DFT results

SnCrAsO₆ (P312, #149) by r2SCAN+U => shear modulus μ 125 GPa, Young's modulus E 315 GPa
MgV2O5 (Cmcm) by r2SCAN+rVV10 => shear modulus μ 40 GPa, Young's modulus E 108 GPa
CuMnO2 (C2/m) by r2SCAN+U => shear modulus μ 44 GPa, Young's modulus E 117 GPa
OsNiSb₆ (C2/m, #12) by r2SCAN+rVV10 => shear modulus μ 61 GPa, Young's modulus E 152 GPa
SnCsSbTe₃ (P3m1, #156) by r2SCAN+rVV10 => shear modulus μ 19 GPa, Young's modulus E 48 GPa
monoclinic AgSbS₂ (C2/c, #15) by r²SCAN => shear modulus μ 11 GPa, Young's modulus E 29 GPa
BaP₃ (C2/m, #12) by r²SCAN => shear modulus μ 25 GPa, Young's modulus E 64 GPa
ZrHf₅N₆ (C2/m, #12) by GGA-PBEsol => shear modulus μ 167 GPa, Young's modulus E 418 GPa